Computed values

Calculations on molybdenum interstitial at the 30° Shockley partial in Si (Fd-3m) (Burgers vector 1/6⟨112⟩, line along ⟨110⟩, glide plane (111), core structure: glide set, with its core atoms paired along the line, one defect per 15.4 Å of line) with dielectric-dependent r2SCAN hybrid on r2SCAN geometries (remark: the same calculation in r2SCAN missed its lab check) yield a binding energy to the dislocation in charge state 0 (positive = attractive) of 0.08 eV.
With r²SCAN, we obtain for an added oxygen atom in amorphous Ta36Si14N50 (averaged over the simulated samples) (remark: not checked against measurements; one hop may have a higher saddle; the chain of hops may not join up in DFT; the glass itself settled at a site, which makes this unsure; a cell of the glass isn't fully settled; leaves out a cell with no converged saddle; a learned potential made the glass) a zero-point correction to the activation energy of diffusion of -0.02 eV.
With rev-vdW-DF2, we obtain for the reaction AlH2F* → AlH2* + F* on Al/Co-terminated CoAl(110) (remark: this method puts whole depositions too far uphill) a reaction energy relative to isolated adsorbed species, without coadsorbate interactions of 1.35 eV.
Calculations on a C atom (in C10H9Ru; bonded to 2 C and Ru, and to Ir of the surface) of the adsorbed product of the step RuCp2 → C10H9Ru* + H* (RuCp2 dissociates at a C-H bond of a ring) on (2×2)-O_fcc/Ir(111) at θ_O = 0.25 (adsorbed at a surface density of 0.98 × 10¹⁴ per cm²) with RPBE ΔSCF on r2SCAN+rVV10 geometries (remark: not checked against measurements; the product may have lower forms) yield a C 1s CLS (reference: C bonded to H, 2 C and Ru in RuCp2 gas, adsorbate-free surface WF added) of -0.86 eV.
With optB88-vdW//rev-vdW-DF2, we obtain for CH3CH2CH2* → CH3CHCH2* + H* on Ru(10-11) (remark: not checked against measurements) a reaction energy relative to isolated adsorbed species, without coadsorbate interactions of -0.46 eV.
Calculations on the gas-phase reaction Mg(vinyl)2 → MgH(vinyl) + C2H2 with r2SCAN-D4//PBE0-D3(BJ) (remark: not checked against measurements) yield a 298 K reaction enthalpy of 170.8 kJ mol⁻¹.
Calculations on substitutional Al at the N site in an amorphous HfO2 stack between TiN(001) electrodes (at interface 1, 2.6 Å from the electrode's outer plane, bonded to 5 Ti, 8.6×10¹³ per cm²) with r²SCAN (remark: one site in one model; the defect moves or rebonds away from this site) yield a length of the shortest bond formed by the Al atom, with O of 1.84 angstrom and a Bader charge of the Al atom of 2.50 e.
With ωB97M-V/C-PCM//B3LYP-D4 with no outer waters and a literature proton hydration energy, we obtain for the aqueous equilibrium [TaF2(OH)3(H2O)] ⇌ [TaF2(OH)4]⁻ + H⁺ (remark: the same calculation in ωB97M-V/SMD missed its lab check) a −log₁₀ K_a (T = 25 °C) of 1.7.
Calculations on a polar orthorhombic Hf0.5Zr0.5O2(001) thin film (space group Pca2_1) with silicon-terminated CoSi2(001) top and bottom electrodes shorted together (ordered alloy slab spanning 12 cation planes, fluorite-phase CoSi2 constrained to the film's in-plane lattice, one domain, abrupt interfaces, polarization defined against cubic fluorite) with r2SCAN+rVV10 (remark: this method missed its lab check; the electrode is strained by up to 5.1%; includes any change in the interface's bonding) yield a change in electron Schottky barrier height on polarization reversal (P away from minus toward the electrode) of 0.03 eV, a ferroelectric modulation of the electron barrier height after scaling to a thick film (polarisation away from minus towards the electrode) of 0.03 eV and an effective electrode screening length (λ_eff) of 0.002 angstrom.
With r2SCAN+rVV10, we obtain for the band of the antisymmetric As-H stretch of AsH2 bonded to Ge (one mode per cell) at the reacting site after the step AsH3(g) + H* → AsH2* + H2(g) (at a surface Ge atom) on H-covered Ge(111) surface (1.2 nm² surface cell) (remark: not checked against measurements; this method's intensities are noisy on Si and Ge, and weak ones by twofold or more; the product may have lower forms) a surface-normal component of the infrared intensity per cell of 0.1 km/mol.
With r2SCAN with semicore states, we obtain for an O atom (bonded to 1 In and 3 Zn at 2.00 to 2.10 Å) in non-crystalline In–Ga–Zn oxide with [In]:[Ga]:[Zn] = 3:1:2 (quenched sample no. 3, free of defects) (remark: such values missed their lab check; a learned potential made the glass) a C_Q (e²qQ/h) of ¹⁷O of -2.53 MHz.
Calculations on an isolated pair of neutral Sr and Zr atoms (lowest electronic state found, head-on collision, by centre-of-mass energy) with scalar-relativistic CCSD(T) (remark: not checked against measurements; less sure, as one determinant describes the pair poorly) yield a turning-point distance for a collision energy of 1 eV of 2.473 angstrom.
Calculations on Cl at an interstitial site in amorphous Ga-Zn oxide (Ga:Zn = 1:2 at. ratio) (at a site hosting a chloride anion at q = -1, Cl coordinated to Ga (2.44 Å) and Zn (2.77 Å), E_F = E_C, ½Cl2 reference) with HSE06 (relaxed in HSE06) (remark: a learned potential made the glass; not checked against measurements; one site in one model) yield a formation energy in charge state -1 of -1.39 eV.
Calculations on the gas-phase dissociative ionization e⁻ + RhCp → Rh + Cp⁺ + 2 e⁻ with PBE0-D3(BJ)//ωB97X-D3(BJ) (remark: not checked against measurements; a ground state's spin is unsure; an atom's spin-orbit lowering may be too small) yield a thermochemical reaction threshold ΔE(0 K) of 11.32 eV.
With CCSD(T)//PBE0-D3(BJ), we obtain for the gas-phase reaction Al3H3(CH3)6 → 3 AlH(CH3)2 (remark: not checked against measurements) a dissociation enthalpy ΔH_diss at 298 K of 243.4 kJ mol⁻¹.
Calculations on the reactant complex of the gas-phase oxidative addition Ir(C2H4)Cp + CH3CH2I → Ir(C2H4)(C2H5)CpI (singlet) with PW6B95-D3(BJ)//ωB97X-D3(BJ) (remark: not checked against measurements) yield an enthalpy relative to the separated reactants at 298 K of -100.8 kJ mol⁻¹.
With r²SCAN, we obtain for an O-site vacancy in cubic Y2O3 (in the q = +2 charge state) a mean Bader charge on 3 Y atoms at 2.5 Å from the defect centre of 2.14 e, a Bader effective charge of an individual Y atom at a distance of 2.6 Å from the defect center of 2.16 e, a mean Bader charge on 2 O atoms at 2.7 Å from the defect centre of -1.48 e, a mean Bader charge on 2 O atoms at 2.8 Å from the defect centre of -1.48 e, a Bader effective charge of an individual O atom at a distance of 2.9 Å from the defect center of -1.47 e and a mean Bader charge on 4 O atoms at 3.5 Å from the defect centre of -1.46 e.
With r²SCAN, we obtain for N migration by the interstitial mechanism in Nb (Im-3m) (at the highest saddle for diffusion in three dimensions, N next to 4 Nb) (remark: rough, from a coarse k-mesh) an Ω_rel of 9.8 Å3.
With r2SCAN+rVV10, we obtain for Zn+Si co-substituted GaN in the zinc blende structure (cation site fractions: Zn 25%, Si 25%) (0 GPa, Ga24Zn12Si12N48 quasirandom supercell, single configuration) (remark: the same calculation in HSE06 missed its lab check) a computed band-gap energy (counting any defect levels) of 1.7 eV.
With PBEsol ΔSCF on r2SCAN+rVV10 geometries, we obtain for a C atom (in CH3Zn; bonded to 3 H and Zn) of reacted ZnMe2 (split into CH3Zn (on Cu) and CH3 (on Cu)) on bare Cu(111) (coverage 1.14 per nm²) (remark: not checked against measurements; other products may be lower; the hole is probably overscreened in this small cell) a core-level C 1s binding-energy shift (relative to C bonded to 3 H and Zn in gaseous ZnMe2, after adding the adsorbate-free surface's work function) of -1.54 eV.
Calculations on B at an interstitial site in 4H-SiC (most stable configuration of each charge state) with DD-r2SCAN (remark: not checked against measurements) yield a V_rel (q = +1, E_F = VBM) of 2.6 Å3, a V_rel (q = +1, E_F = CBM) of 3.1 Å3, a slope of defect formation energy vs. (001) biaxial tensile strain, charge state +1, Fermi level at VBM of -2 meV/% and a formation energy change per unit tensile strain under [100] uniaxial stress, q = +1, E_F at the valence band maximum of -1 meV/%.
Calculations on MoCl5 adsorbed on a full inhibitor layer of benzotriazole (bound by benzotriazole + OH* → C6H4N3* + H2O; 2.1 per nm²) on amorphous SiO2 with 4.1 OH per 100 Å² of surface (surface cell area 1.45 nm²) with optB88-vdW//r2SCAN+rVV10 (remark: not checked against measurements; one patch of a glass that a learned potential made; the slab has a lower form) yield an energy of molecular adsorption, with negative values meaning bound of -1.05 eV.
Calculations on B2 ScRh (geometry optimized at the r²SCAN level) with r2SCAN+SOC yield a ballistic-limit conductance per cross-sectional area, current crossing the (001) plane of 0.409 ×10¹⁵ S/m², a ballistic-limit conductance per cross-sectional area, current crossing the (110) plane of 0.424 ×10¹⁵ S/m² and a ballistic-limit conductance per cross-sectional area, current crossing the (111) plane of 0.428 ×10¹⁵ S/m².
With r2SCAN with HSE06 band edges, we obtain for P on Al's site in ScAl7N8 (Cm) (an ordered alloy, on the 2a site with 4 N neighbours at a mean 1.91 Å) (remark: a charge may not be stable; the host's gap may be too narrow) an acceptor level (0/-1) above E_v of 4.34 eV, an acceptor level (0/-1) below E_c of 1.00 eV, a double acceptor level (-1/-2) above E_v of 4.54 eV and a double acceptor level (-1/-2) below E_c of 0.81 eV.